Ca6ZrO8 (Fm-3m), (311) surface; r2SCAN; E_surf: 1.42 J/m²
K2Sr2NiAs2S2 (Cmcm); r2SCAN; volume: 29.4 Å³ per atom